Simulation summary

## Cl-exchanged α-quartz SiO₂(0001) (9.7 geminal silanols per nm², 9.7 OH→Cl exchanges per nm²), one impact of a neutral 25 eV Ar atom, polar angle 0°, aim 0.1 Å from highest Si, trajectory clearing Cl at 1.5 Å above the top by 1.31 Å and Si at the top by 0.10 Å, T_slab = 0 K, at F_max on the projectile
r2SCAN results
remark: not checked against measurements; one trajectory, not a mean
PE vs. resting slab + distant projectile: 7.67 eV